Relaxed structures from a DFT study of P at the Σ11 (332)[1-10] symmetric tilt grain boundary in fcc Cu

They can include metastable forms and reference structures, such as a clean host or a free molecule. Learned potentials proposed many of the starting structures, and made any amorphous part.

A slab (Cu247P), relaxed in r2SCAN with the first 40 atoms held:
248
Lattice="10.1135 0 0 5.0567 11.8591 0 0 0 36.2" pbc="T T F"
Cu 3.795 3.041 16.538
Cu 6.323 3.041 16.538
Cu 8.852 3.041 16.538
Cu 11.379 3.041 16.538
Cu 2.531 0.816 16.65
Cu 5.059 0.816 16.65
Cu 7.587 0.816 16.65
Cu 10.115 0.816 16.65
Cu 6.323 10.397 17.02
Cu 8.852 10.397 17.02
Cu 11.379 10.397 17.02
Cu 13.908 10.397 17.02
Cu 3.795 6.149 17.54
Cu 6.323 6.149 17.54
Cu 8.852 6.149 17.54
Cu 11.379 6.149 17.54
Cu 5.059 8.313 17.496
Cu 7.587 8.313 17.496
Cu 10.115 8.313 17.496
Cu 12.644 8.313 17.496
Cu 1.266 0.22 18.663
Cu 3.795 0.22 18.663
Cu 6.323 0.22 18.663
Cu 8.852 0.22 18.663
Cu 2.531 2.384 18.707
Cu 5.059 2.384 18.707
Cu 7.587 2.384 18.707
Cu 10.115 2.384 18.707
Cu 3.795 4.467 19.183
Cu 6.323 4.467 19.183
Cu 8.852 4.467 19.183
Cu 11.379 4.467 19.183
Cu 5.059 6.745 19.553
Cu 7.587 6.745 19.553
Cu 10.115 6.745 19.553
Cu 12.644 6.745 19.553
Cu 6.323 8.971 19.665
Cu 8.852 8.971 19.665
Cu 11.379 8.971 19.665
Cu 13.908 8.971 19.665
Cu 6.32 11.563 6.496
Cu 8.849 11.563 6.496
Cu 11.377 11.563 6.496
Cu 13.905 11.562 6.496
Cu 5.056 9.447 6.797
Cu 7.585 9.447 6.798
Cu 10.113 9.448 6.798
Cu 12.641 9.447 6.797
Cu 3.792 7.31 7.147
Cu 6.321 7.311 7.147
Cu 8.849 7.31 7.148
Cu 11.377 7.31 7.147
Cu 2.528 5.165 7.5
Cu 5.056 5.165 7.5
Cu 7.585 5.165 7.5
Cu 10.113 5.164 7.5
Cu 3.793 3.02 7.851
Cu 6.321 3.02 7.851
Cu 8.85 3.02 7.851
Cu 11.378 3.02 7.851
Cu 2.528 0.906 8.239
Cu 5.057 0.906 8.239
Cu 7.585 0.906 8.239
Cu 10.113 0.905 8.239
Cu 6.322 10.574 8.701
Cu 8.85 10.574 8.701
Cu 11.379 10.574 8.701
Cu 13.907 10.574 8.701
Cu 5.058 8.39 9.039
Cu 7.586 8.39 9.039
Cu 10.115 8.39 9.039
Cu 12.643 8.39 9.039
Cu 3.793 6.219 9.393
Cu 6.322 6.219 9.393
Cu 8.85 6.219 9.394
Cu 11.379 6.219 9.393
Cu 2.531 4.052 9.756
Cu 5.059 4.052 9.755
Cu 7.587 4.052 9.756
Cu 10.116 4.052 9.756
Cu 1.267 1.911 10.168
Cu 3.795 1.911 10.168
Cu 6.323 1.911 10.168
Cu 8.852 1.911 10.168
Cu 5.061 11.649 10.592
Cu 7.589 11.649 10.592
Cu 10.117 11.649 10.591
Cu 12.645 11.649 10.592
Cu 6.325 9.473 10.936
Cu 8.853 9.474 10.936
Cu 11.381 9.473 10.937
Cu 13.91 9.473 10.936
Cu 5.06 7.298 11.288
Cu 7.589 7.298 11.288
Cu 10.117 7.298 11.288
Cu 12.645 7.298 11.288
Cu 3.796 5.125 11.655
Cu 6.325 5.125 11.655
Cu 8.853 5.125 11.655
Cu 11.381 5.125 11.655
Cu 2.531 2.975 12.063
Cu 5.059 2.976 12.063
Cu 7.588 2.976 12.063
Cu 10.115 2.975 12.063
Cu 1.265 0.862 12.524
Cu 3.793 0.861 12.524
Cu 6.322 0.861 12.524
Cu 8.85 0.861 12.524
Cu 5.057 10.546 12.851
Cu 7.585 10.546 12.851
Cu 10.114 10.546 12.851
Cu 12.642 10.546 12.851
Cu 3.792 8.378 13.188
Cu 6.321 8.378 13.188
Cu 8.849 8.378 13.188
Cu 11.377 8.378 13.188
Cu 5.056 6.207 13.546
Cu 7.585 6.207 13.546
Cu 10.113 6.207 13.546
Cu 12.641 6.207 13.546
Cu 3.793 4.03 13.945
Cu 6.322 4.03 13.945
Cu 8.85 4.029 13.947
Cu 11.378 4.029 13.945
Cu 2.53 1.956 14.469
Cu 5.058 1.956 14.467
Cu 7.586 1.956 14.468
Cu 10.114 1.956 14.469
Cu 6.323 11.605 14.767
Cu 8.851 11.606 14.767
Cu 11.38 11.606 14.767
Cu 13.908 11.605 14.767
Cu 5.059 9.427 15.11
Cu 7.587 9.427 15.11
Cu 10.115 9.428 15.109
Cu 12.644 9.428 15.109
Cu 3.795 7.3 15.44
Cu 6.324 7.301 15.44
Cu 8.852 7.301 15.44
Cu 11.381 7.301 15.44
Cu 2.531 5.068 15.776
Cu 5.059 5.068 15.776
Cu 7.587 5.068 15.776
Cu 10.117 5.069 15.775
Cu 5.059 10.995 20.424
Cu 7.587 10.995 20.425
Cu 10.116 10.999 20.43
Cu 12.644 10.998 20.429
Cu 1.268 1.373 20.758
Cu 3.798 1.371 20.761
Cu 6.326 1.371 20.765
Cu 8.852 1.372 20.761
Cu 2.533 3.499 21.09
Cu 5.062 3.498 21.093
Cu 7.587 3.498 21.093
Cu 10.116 3.499 21.091
Cu 3.799 5.677 21.435
Cu 6.325 5.673 21.441
Cu 8.851 5.676 21.435
Cu 11.381 5.678 21.435
Cu 5.062 7.885 21.739
Cu 7.588 7.885 21.739
Cu 10.117 7.885 21.737
Cu 12.646 7.885 21.736
Cu 6.324 9.961 22.266
Cu 8.851 9.958 22.259
Cu 11.381 9.958 22.261
Cu 13.91 9.959 22.259
Cu 2.53 0.277 22.65
Cu 10.117 0.277 22.649
Cu 5.058 0.279 22.658
Cu 7.588 0.279 22.658
Cu 1.266 2.451 23.004
Cu 3.795 2.451 23.01
Cu 6.322 2.45 23.017
Cu 8.849 2.452 23.01
Cu 2.532 4.619 23.347
Cu 10.114 4.62 23.346
Cu 5.058 4.613 23.36
Cu 7.588 4.613 23.359
Cu 3.796 6.789 23.68
Cu 6.323 6.787 23.684
Cu 8.85 6.79 23.679
Cu 11.38 6.789 23.682
Cu 5.06 8.905 24.148
Cu 7.588 8.905 24.146
Cu 10.116 8.902 24.142
Cu 12.646 8.902 24.143
Cu 8.853 11.053 24.544
Cu 11.383 11.055 24.548
Cu 13.912 11.053 24.545
Cu 6.325 11.059 24.558
Cu 2.535 1.368 24.897
Cu 5.062 1.371 24.913
Cu 7.589 1.371 24.913
Cu 10.115 1.369 24.898
Cu 3.792 3.538 25.272
Cu 6.326 3.541 25.275
Cu 8.861 3.538 25.273
Cu 11.383 3.55 25.25
Cu 2.537 5.72 25.611
Cu 5.059 5.718 25.617
Cu 7.593 5.717 25.618
Cu 10.115 5.72 25.611
Cu 3.799 7.84 26.041
Cu 6.326 7.837 26.039
Cu 8.85 7.84 26.041
Cu 11.382 7.832 26.041
Cu 10.12 9.975 26.445
Cu 12.643 9.976 26.445
Cu 5.063 9.99 26.459
Cu 7.586 9.991 26.459
Cu 1.267 0.311 26.804
Cu 3.807 0.283 26.793
Cu 6.323 0.288 26.804
Cu 8.84 0.285 26.794
Cu 2.519 2.454 27.151
Cu 5.054 2.455 27.169
Cu 7.595 2.455 27.17
Cu 10.13 2.455 27.151
Cu 3.788 4.629 27.506
Cu 6.324 4.648 27.502
Cu 8.86 4.629 27.506
Cu 11.38 4.663 27.49
Cu 5.057 6.832 27.973
Cu 7.591 6.832 27.974
Cu 10.11 6.84 27.972
Cu 12.651 6.839 27.971
Cu 11.381 8.945 28.352
Cu 6.324 8.95 28.351
Cu 8.842 8.965 28.358
Cu 13.919 8.965 28.359
Cu 5.072 11.118 28.72
Cu 7.576 11.117 28.721
Cu 10.115 11.091 28.693
Cu 12.646 11.093 28.693
P 1.27 1.382 29.07
Cu 3.786 1.371 29.066
Cu 6.324 1.373 29.054
Cu 8.863 1.372 29.066
Cu 2.517 3.481 29.421
Cu 5.062 3.509 29.4
Cu 7.586 3.51 29.401
Cu 10.131 3.481 29.421
Cu 3.784 5.6 29.705
Cu 6.323 5.626 29.709
Cu 8.864 5.601 29.704
Cu 11.381 5.619 29.701
